DFT results

With r2SCAN+rVV10, we obtain for Ga2GeTe [Pmn21, no. 31] a ΔEf of -0.2 eV per atom.